Simulation summary

At the r²SCAN level, FeCoPt$_6$ (P4/mmm) shows an asymmetry parameter η of the Co EFG tensor of 0.57.
At the r²SCAN level, FeRuIr$_4$ (Cmc2$_1$) shows an asymmetry parameter η of the Fe EFG tensor of 0.37, an asymmetry parameter η of the Ru EFG tensor of 0.17 and a highest Ru NQR frequency of 5.78 MHz.
At the r²SCAN level, HfZr$_2$IrAu$_2$In$_3$ (Amm2) shows an asymmetry parameter η of the Hf EFG tensor of 0.42 and an asymmetry parameter η of the Zr EFG tensor of 0.00.
At the r²SCAN level, Mg2Ir5CuB2 (P4/mbm) shows an asymmetry parameter η of the B EFG tensor of 0.08.
At the r²SCAN level, NbMnIr$_6$ (P$\bar{6}$m2) shows an asymmetry parameter η of the Mn EFG tensor of 0.26.
At the r²SCAN level, Fe$_2$PtCu (Pmmn) shows an asymmetry parameter η of the Fe EFG tensor of 0.10, a principal EFG component V$_{zz}$ at the Pt site of 5.44 ×10²¹ V/m², an asymmetry parameter η of the Pt EFG tensor of 0.08 and an asymmetry parameter η of the Cu EFG tensor of 0.10.
At the r²SCAN level, La$_2$NbIr$_4$Ge$_3$ (P$\bar{4}$m2) shows an asymmetry parameter η of the La EFG tensor of 0.15.
According to r²SCAN, Ta$_2$NbIr$_3$ (Imma) has an asymmetry parameter η of the Nb EFG tensor of 0.75.
At the r²SCAN level, W$_2$NiPt$_8$ (C2/m) shows an asymmetry parameter η of the Ni EFG tensor of 0.41.
According to r²SCAN, Ba$_{12}$SrAg$_6$ (Im$\bar{3}$) has an asymmetry parameter η of the Ag EFG tensor of 0.04.
According to r2SCAN+rVV10, Na3Tl3HgCl8 (R-3m) has an asymmetry parameter η of the Tl EFG tensor of 0.21.
According to r²SCAN, VWRuPt (Pmmm) has an asymmetry parameter η of the W EFG tensor of 0.52.
According to r²SCAN, Co$_4$Ir$_5$ (Immm) has an asymmetry parameter η of the Co EFG tensor of 0.18.
According to r²SCAN, Ce3Pt3InSn2 (Amm2) has an asymmetry parameter η of the In EFG tensor of 0.15.
According to r²SCAN, LiSi (I41/a) has an asymmetry parameter η of the Li EFG tensor of 0.95, a modulus of the lithium nuclear quadrupole coupling e²Qq/h of 0.041 MHz and a highest Li NQR frequency of 0.023 MHz.
At the r2SCAN+rVV10 level, FrLaHgS$_3$ (Cmcm) shows an asymmetry parameter η of the Fr EFG tensor of 0.07.